DFT (r2SCAN) predicts that Au2AgZn intermetallic in #123 has a crystal density of 14.27 g/cm^3, a mean nearest-neighbour (NN) spacing of 2.756 Å, a unit-cell edge length a of 2.987 Å, a unit-cell edge length c of 7.399 Å and a mean distance d_avg of the 13 nearest atoms from the Au site of 2.907 Å.
DFT (r2SCAN) predicts that the barium ruthenium antimonide BaRu2Sb2 in #139 has a density of states N(E) averaged over approximately E_F ± 0.2 eV of 0.335 states/eV per atom.
MACE-MPA-0 (machine-learned potential) predicts that Zn2IBr3 in #115 has a V/N of 28.0 Å³/atom.
DFT (r2SCAN) gives ScLaYAg intermetallic in #99 (remark: doubtful: it relaxed to a cell whose proportions differ from the given one's by over 8%) a V/N of 27.6 Å³/atom.
PET-OMat-S (machine-learned potential) gives AgInGeS4 in I-4 an enthalpy of formation of -0.40 eV/atom.
DFT (PBEsol) gives Co2Ni2GeSi in P4mm (on the lattice of Pd2Ni2GeSi) a magnetic moment of 0.24 μ_B/atom.
DFT (PBEsol) predicts that the potassium magnesium cadmium phosphide KMg2Cd2P3 in #166 (with the lattice vectors of KMg2Cd2As3) has a lowest q = 0 optical phonon frequency ν_opt (minus sign if imaginary) of 47.13 cm⁻¹.
PET-OMat-S (machine-learned potential) predicts that NaAlSe2 in R-3m has a C44 of 22.66 GPa, a Poisson's ratio ν_H in the Hill approximation of 0.240, an isotropic aggregate V_P of 4.595 km s⁻¹, an isotropic aggregate V_S of 2.688 km s⁻¹ and a Debye temperature from elastic constants of 318.7 K.
HISS predicts that TiMnRhPb intermetallic in #216 has a Voigt–Reuss–Hill shear modulus of 104.1 GPa, a Hill Young's modulus E_H of 264.1 GPa, a C11 of 305.2 GPa, a C12 of 132.7 GPa, a C44 of 118.0 GPa and a Poisson's ratio ν_H in the Hill approximation of 0.269.
DFT (PBEsol) predicts that Cd3Zn3S4Se2 in #156 has an enthalpy of formation of -0.67 eV/atom.
DFT (r2SCAN) gives A15 vanadium-gallium in #223 ((001) in-plane biaxial strain of -1.5%) a lowest q = 0 optical phonon frequency ν_opt (minus sign if imaginary) of 80.52 cm⁻¹.
MACE-MPA-0 (machine-learned potential) gives the sodium gallium iodide NaGaI4 in #82 a V/N of 50.2 Å³/atom.
SevenNet-l3i5 (machine-learned potential) predicts that Be5STe4 in R3m (+1% biaxial strain in the (10-10) plane) has a total energy per atom referenced to zero strain of 1.262 meV atom⁻¹ and a mean biaxial stress (tension positive) of 0.943 GPa.
vdW-DF3-opt2 gives CaLaZn in Cm a density of states N(E) averaged over approximately E_F ± 0.4 eV of 1.036 states/eV per atom.
DFT (r2SCAN) predicts that BaSr2InO in P4/mmm has a ρλ along the c-axis of 32.38 10⁻¹⁶ Ω m².
r2SCAN+rVV10 predicts that MnSeF in #156 (+2.25% [11-20]/[1-100] shear strain) has a mean nearest-neighbour (NN) spacing of 2.252 Å, a d_min(F–first shell) of 2.131 Å and a first-shell F bond distance (max.) of 2.195 Å.
PET-OMat-S (machine-learned potential) gives CoNiAgIr intermetallic in #25 a lowest q = 0 optical phonon frequency ν_opt (minus sign if imaginary) of 89.43 cm⁻¹.
WC predicts that Ti3MoCu2 intermetallic in #123 has a density of states N(E) averaged over approximately E_F ± 0.2 eV of 1.177 states/eV per atom.
DFT (PBEsol) gives CuIn5 intermetallic in #123 (with the lattice vectors of AuIn5) (remark: without LO-TO splitting) a highest phonon wavenumber at q = 0 (without LO–TO splitting) of 112 cm⁻¹.
DFT-LDA gives GaAl4N2Sb3 in #119 a density of states N(E) averaged over approximately E_F ± 0.2 eV of 0.390 states/eV per atom.
DFT (PBEsol) gives Cu2Ga intermetallic in #164 a bulk modulus B_0 of 141 GPa.
BLYP+D4 gives Be2Zn2STe3 in #25 a harmonic mean of the directional hole effective masses of 0.303 m₀, a Voigt–Reuss–Hill shear modulus of 33.36 GPa, a Hill Young's modulus E_H of 84.31 GPa, a Poisson's ratio ν_H in the Hill approximation of 0.264 and an isotropic aggregate V_P of 4.515 km s⁻¹.
MACE-MPA-0 (machine-learned potential) gives Y3SbBi2 in #164 an enthalpy of formation of -1.00 eV/atom.
DFT (r2SCAN) gives YCu4Zn2 intermetallic in #139 (+2.25% biaxial (001) strain at constant perpendicular cell length) a mean nearest-neighbour (NN) spacing of 2.529 Å, a d_min(Y–first shell) of 2.875 Å and a first-shell Y bond distance (max.) of 3.028 Å.